At the r²SCAN level, AgO [P42/mmc] shows a states at Fermi level of 0.424 per eV per atom.

At the r²SCAN level, Sc7B10S2 [P-6m2, hexagonal] shows a states at Fermi level of 0.35 per eV per atom.

According to r²SCAN, Fe2Pd [Immm] has a states at Fermi level of 0.69 per eV per atom.

At the r²SCAN level, MnCo3 [I4/mmm] shows a states at Fermi level of 0.746 per eV per atom.